{"compound": "normal spinel magnesium aluminate", "system": "substitutional hafnium on the aluminum site, with the pure elements as reservoirs", "method": "rev-vdW-DF2 with HSE06 band edges", "remark": "not checked against measurements", "formation energy with Fermi level in mid gap [eV]": 0.28, "most stable charge with Fermi level in mid gap [e]": 1}
{"compound": "cubic boron arsenide", "system": "interstitial phosphorus atom, with the pure elements as reservoirs", "method": "HSE06", "remark": "a lower state may be missing; not converged with the cell's size; not checked against measurements", "formation energy with Fermi level in mid gap [eV]": 6.79, "most stable charge with Fermi level in mid gap [e]": -1, "formation energy with Fermi level at valence band top (charge -1) [eV]": 7.70}
{"compound": "cubic diamond (carbon)", "system": "interstitial platinum atom, with the pure elements as reservoirs", "method": "r2SCAN with HSE06 band edges", "remark": "a lower state may be missing; not converged with the cell's size; not checked against measurements", "formation energy with Fermi level in mid gap [eV]": 23.20, "most stable charge with Fermi level in mid gap [e]": 0.00}
{"compound": "alpha-bismuth telluride", "system": "substitutional carbon on the bismuth site, with the pure elements as reservoirs", "method": "HSE06", "remark": "not checked against measurements", "formation energy with Fermi level in mid gap [eV]": 4.83, "most stable charge with Fermi level in mid gap [e]": 0.00, "formation energy with Fermi level at valence band top (charge +3) [eV]": 4.75, "formation energy with Fermi level at valence band top (charge +1) [eV]": 4.80, "formation energy with Fermi level at valence band top (charge 0) [eV]": 4.83, "formation energy with Fermi level at valence band top (charge -1) [eV]": 5.55}